Computed values

isolated TiO2(101) slab of 4 cation layers cleaved from bulk anatase (I41/amd), 2×1 cell, with 2 HF taken up on each face per 39 Å² cell
functional: r²SCAN+rVV10
remark: not checked against measurements; these methods wrongly put other TiO2 phases below rutile
relative energy (bulk P42/mnm rutile plus free HF at 0 K taken as zero): -112.9 meV per cation
excess energy of the underlying bulk polymorph over bulk rutile (P42/mnm): -4.3 meV per cation